Calculated properties

Q: What does r²SCAN give for Ti4Cu2O [Fd-3m]?
A: The permittivity at 633 nm (ε1) is 4.5 and the permittivity at 633 nm (ε2) is 20.

Task: estimate the r²SCAN result for tetragonal PdRh₃Ti₈ [P4/mmm, #123].
Answer: permittivity at 633 nm (ε1) 3.1 and permittivity at 633 nm (ε2) 35

Task: estimate the r²SCAN result for orthorhombic AgScY₂ [Imm2, #44].
Answer: permittivity at 633 nm (ε1) -0.12 and permittivity at 633 nm (ε2) 13

Q: What does r2SCAN+U give for cubic MnBiBa₂O₆ [Fm3̄m, #225]?
A: The permittivity at 633 nm (ε1) is 4.7 and the permittivity at 633 nm (ε2) is 6.5.